First-principles data

theta-Al2O3, complex formed by Ga at the Al position and interstitial H (Ga(Al)–H(i)), charge 0, spin 1/2, on the Al site with 4 O at a mean 1.77 Å, about C1 symmetry, nucleus: O with 1 Ga at 1.89 Å and 3 Al at 1.93 to 1.98 Å, 2.28 Å from the atom with the most spin | DD-PBE0 on HSE06 geometries (remark: this charge is never the stable one) | isotropic ¹⁷O hyperfine coupling a: -32.7 MHz | axial ¹⁷O hyperfine coupling b (A∥ = a + 2b): -6.45 MHz | quadrupole coupling eQVzz/h of ¹⁷O: -2.24 MHz | net spin on the atom (in its Voronoi cell): 0.036 electrons
m-HfO2, complex formed by C at the O position and Y at the Hf position (C(O)–Y(Hf)), charge +2, spin 1/2, on the O site with 3 Hf at a mean 2.08 Å, about C1 symmetry, nucleus: O with 1 C at 1.41 Å and 3 Hf at 2.22 to 2.52 Å, 1.41 Å from the atom with the most spin | r2SCAN on HSE06 geometries (remark: in a test radical the isotropic part was over 25% off the all-electron value) | isotropic ¹⁷O hyperfine coupling a: -18.1 MHz | axial ¹⁷O hyperfine coupling b (A∥ = a + 2b): -13.6 MHz
HfZrO4 [#7], complex formed by Al at the Zr position and Al at the Zr position (Al(Zr)–Al(Zr)), polar orthorhombic phase, Hf and Zr in alternate (001) planes, charge -1, spin 1/2, about C1 symmetry, nucleus: O with 1 Al at 1.86 Å, 1 Hf at 2.14 Å and 1 Zr at 2.29 Å, 2.85 Å from the atom with the most spin | HSE (remark: this charge is never the stable one) | isotropic ¹⁷O hyperfine coupling a: -6.33 MHz | axial ¹⁷O hyperfine coupling b (A∥ = a + 2b): -5.75 MHz | quadrupole coupling eQVzz/h of ¹⁷O: 2.58 MHz | field-gradient asymmetry η: 0.88 | net spin on the atom (in its Voronoi cell): 0.031 electrons | net s spin on the atom (in its PAW sphere): 0.001 electrons
baddeleyite (ZrO2), complex formed by N at the O position and N at the O position (N(O)–N(O)), charge +3, spin 1/2, on the O site with 3 Zr at a mean 2.09 Å and the O site with 3 Zr at a mean 2.09 Å, about C1 symmetry, nucleus: O with 4 Zr at 2.15 to 2.26 Å, 2.63 Å from the atom with the most spin | PBEsol on HSE06 geometries | isotropic ¹⁷O hyperfine coupling a: -2.46 MHz | axial ¹⁷O hyperfine coupling b (A∥ = a + 2b): -1.31 MHz | quadrupole coupling eQVzz/h of ¹⁷O: -0.87 MHz | net spin on the atom (in its Voronoi cell): 0.011 electrons
monoclinic Ga2O3, complex formed by S at the O position and Zn at the Ga position (S(O)–Zn(Ga)), charge 0, spin 1/2, on the Ga site with 4 O at a mean 1.84 Å and the O site with 3 Ga at a mean 1.91 Å, about Cs symmetry, nucleus: O with 3 Ga at 1.84 to 1.95 Å, 2.89 Å from the atom with the most spin, mean of 2 alike | HSE (remark: this charge is never the stable one) | isotropic ¹⁷O hyperfine coupling a: -13.7 MHz | axial ¹⁷O hyperfine coupling b (A∥ = a + 2b): -7.22 MHz | quadrupole coupling eQVzz/h of ¹⁷O: 5.24 MHz | field-gradient asymmetry η: 0.46 | net spin on the atom (in its Voronoi cell): 0.042 electrons | net s spin on the atom (in its PAW sphere): 0.002 electrons